First-principles data

Calculations on monoclinic Pt<sub>5</sub>Ni<sub>3</sub>GeSi<sub>7</sub> (space group Pm) with PBE yield a near-Fermi-level density of states (DOS, window half-width ≈ 0.4 eV) of 0.300 states/eV per atom and an excess enthalpy over a mechanical mixture of Pm Ni<sub>8</sub>GeSi<sub>7</sub> and Pm Pt<sub>8</sub>GeSi<sub>7</sub> of -2.056 meV atom⁻¹.
As measured, S (native sulfur, Fddd) has a band gap of 2.6 eV (approximate). With rSCAN, we obtain for monoclinic sulfur (S) (space group C2) a calculated band-gap energy of 1.98 eV.